We ran PBEsol ΔSCF on r2SCAN geometries on substitutional Tc (Tc_Ge) in diamond-cubic Ge (at the measured lattice, charge -1, atom: Ge with 1 Tc at 2.38 Å and 3 Ge at 2.46 Å, 2.4 Å from the defect) (remark: such values missed their lab check; one k-point can split like atoms by about 0.3 eV) and found that its Ge 2p binding energy shift with respect to the pristine bulk is -0.71 eV.